Calculated properties

- otherwise clean InP(110) surface, reaction H* + H* → H2(g) (recombinative desorption) at two bonded surface atoms (In-H and P-H), 1.47 nm² supercell: ωB97M-V//r2SCAN+rVV10 (remark: r2SCAN+rVV10 missed its lab check on barriers; a higher saddle may lie on the way) activation energy barrier (E_a) 1.96 eV, energy barrier of the reverse surface reaction, from adsorbed products 1.71 eV
- bare RuAl(110), ordered monolayer of the alkyne C6H10 (R-C≡CH → RCC* + ½ H2, R = butyl), 3.19 molecules per nm², 2 per cell: BEEF-vdW on rev-vdW-DF2 geometries (remark: this kind of calculation missed its lab check; r2SCAN+rVV10's magnetism here may be an artefact; such changes were mostly too negative) ΔWF upon coating -1.05 eV
- 2H-MoTe2 (space group P63/mmc), Bi on Mo's site: DD-RSH-CAM nearest-neighbour Bi–Te distance, charge state +1 2.92 Å, Δr(Bi) from the lattice site, q = +1 0.14 Å, nearest-neighbour Bi–Te distance, charge state 0 2.95 Å, Δr(Bi) from the lattice site, q = 0 0.08 Å, nearest-neighbour Bi–Te distance, charge state -1 2.93 Å, Δr(Bi) from the lattice site, q = -1 0.30 Å
- hydroxylated α-Al2O3(0001) surface with 15.3 bridging OH groups per nm², surface O atom (bonded to H and 2 Al, and to W of the adsorbate; donating 2 H bonds to O; 0.2 Å above the adsorbate-free surface's top heavy atom) beside the adsorbed product of the step W(CO)6 → W(CO)5* + CO, adsorbed at an areal density of 0.73/nm²: HSE06 ΔSCF on r2SCAN+rVV10 geometries (remark: its lab check passed, but had no case like this; the product may have lower forms) binding energy E_b of the oxygen 1s level with respect to the vacuum level of the surface without adsorbates (calibrated to one measured line) 535.81 eV, ΔE_B(O 1s) relative to the substrate line 1.66 eV